Simulation summary

* Nb$_{2}$CSi [R-3m, No. 166]: r²SCAN density of states within about 0.2 eV of the Fermi level 0.653 states/eV per atom, mean Fermi velocity 5.011 10⁵ m/s
* VSiC$_{2}$ [P6$_{3}$mc, No. 186]: GGA-PBE (remark: doubtful: it includes the strain energy of another functional's geometry) energy of formation 0.09 eV/atom
* germanium monosulfide, atomically thin sheet, uniaxially strained in-plane by +1.6%, normal to a shortest lattice vector, remaining dimensions unchanged: GGA-PBE ionization energy 4.63 eV
* SnSi$_{5}$C$_{6}$ [Cm, No. 8]: GGA-PBE (remark: doubtful: it includes the strain energy of another functional's geometry) energy of formation 0.02 eV/atom